Computed values

| Compound | Space group | experiment | Theory | Remark | Formation energy from the elements [eV atom⁻¹] |
|---|---|---|---|---|---|
| La2PdAgGe2 | P-6m2 | - | PBEsol | - | -0.79 |
| NiCd | Pnma, orthorhombic | - | LDA | - | 0.08 |
| MgZn2Ge3As6 | C2 | - | optPBE-vdW | - | -0.16 |
| MoZn5 | Cmmm | - | HSE06 | - | 0.03 |
| HfZrTa2Se8 | C2/m, monoclinic | - | vdW-DF-cx | doubtful: it includes the strain energy of another functional's geometry | -1.07 |
| TiTaSi | P4/nmm, tetragonal | - | optB88-vdW | - | -0.45 |
| Ba2CaNbSe6 | C2/m | - | MACE-MPA-0 (machine-learned potential) | doubtful: it relaxed to a cell whose proportions differ from the given one's by over 8% | -1.37 |
| Nb2O2I3Br | P1, triclinic | - | r2SCAN+D3(BJ) | - | -1.70 |
| orthorhombic antimony(III) selenide | - | formation enthalpy -128.7 kJ/mol, or -0.26678 eV/atom (298.15 K) | LDA | doubtful: it includes the strain energy of another functional's geometry | -0.23 |
| In2Ga2SbAs3 | C2, monoclinic | - | r2SCAN | - | -0.35 |
| CsBiS2 | R3m, rhombohedral | - | HSE06 | - | -0.76 |
| InGaS3 | Cmc2_1, orthorhombic | - | HSE06+D3(BJ) | - | -0.87 |
| Na2AuH5 | I4mm, tetragonal | - | MS2 | - | -0.09 |
| Zr3PdPtNiAl3 | P-6, hexagonal | - | r2SCAN | - | -0.88 |
| MgY2ScN | P4/mmm, tetragonal | - | r2SCAN | - | -0.88 |
| Ge2NiF6 | P-3, trigonal | - | LDA | doubtful: it includes the strain energy of another functional's geometry | -1.94 |
| RbNa2As | Fm-3m, cubic | - | AM05 | - | -0.27 |
| MgHg3SeTe3 | R3m, rhombohedral | - | revTPSS | doubtful: it includes the strain energy of another functional's geometry | -0.30 |
| BeAg2SnTe3Se | P1, triclinic | - | HSE06 | - | -0.34 |
| FePb2 | I4/mcm, tetragonal | - | HSE06 | doubtful | 0.19 |
| Ga3C | R-3m | - | r2SCAN | - | 0.46 |
| Cd3STe2 | Cmc2_1, orthorhombic | - | PBEsol+D3(BJ) | doubtful: it includes the strain energy of another functional's geometry | -0.37 |
| Ta4MoC4 | I4/m | - | r2SCAN+rVV10 | - | -0.68 |
| Cs2MgCdBr6 | Fm-3m, cubic | - | mBEEF | - | -1.69 |
| Cd7ZnSe8 | P3m1, trigonal | - | r2SCAN | - | -0.76 |
| Zn2HfO4 | C2/m, monoclinic | - | HSE06 | - | -2.38 |
| Ca2Zn4Si3Ge | Amm2, orthorhombic | - | r2SCAN | - | -0.34 |
| InGa3P2Bi2 | Pm, monoclinic | - | r2SCAN | - | -0.12 |
| SnSi4C5 | I-4, tetragonal | - | r2SCAN | - | -0.11 |
| Sc2In2GaN5 | C2/m | - | r2SCAN | - | -0.83 |
| Co2VSi3 | P-4m2, tetragonal | - | PBEsol | - | -0.55 |
| Fe9ZnCd2 | Cmmm, orthorhombic | - | rev-vdW-DF2 | doubtful: it includes the strain energy of another functional's geometry | 0.23 |